Calculations on Sb3AsTe3 in R3m, #160 with r2SCAN meta-GGA yield a volume of 31.4 Å³ per atom.
In the lab, Bi2Ti4O11 (C2/c) shows an optical gap of 3.24 eV (monoclinic, powder, UV-Vis diffuse reflectance) and a density of 6.1 g/cm³ (single crystal, pycnometric). With HSE06 hybrid DFT, we obtain for α-Bi2Ti4O11 a theoretical least direct gap of 3.97 eV, a theoretical band gap with spin-orbit coupling of 3.65 eV, a density of 6.26 g/cm³ and an energy above competing phases of -3 meV/atom.
With r2SCAN, harmonic, we obtain for TaMo4 in I4/mmm, #139 a lowest optical phonon at Γ (negative if imaginary) by r2SCAN of 110 cm⁻¹, a highest phonon at Γ without the LO shift by r2SCAN of 271 cm⁻¹, a lowest phonon among the waves that double the cell (negative if imaginary) by r2SCAN of 57 cm⁻¹, a most imaginary phonon (negative, or 0 if there is none) by r2SCAN of 0 cm⁻¹, a top of the phonon spectrum by r2SCAN of 278 cm⁻¹ and a mean phonon frequency by r2SCAN of 192 cm⁻¹.
With r2SCAN meta-GGA, we obtain for the (010) surface of HfFeAl in Cmcm a work function of 4.01 eV.